Simulation summary

α-cristobalite SiO2(101) with 4.9 single silanols per nm², band of the C-C stretch of CH bonded to two C and Mg (mixed with the bend of CH bonded to two C and Mg; the higher in wavenumber of 2 such; 2 modes per cell) at the reacting site after the step O-SiMe3* + MgCp2 → O-Mg(C5H5)* + Si(C5H5)Me3 (earlier: SiMe3(NMe2) binds at O-H and loses NMe2 as HNMe2), 1.6 nm² cell by rev-vdW-DF2 (remark: not checked against measurements; the product may have lower forms) -> infrared intensity (per cell, field normal to the surface) 0.1 km/mol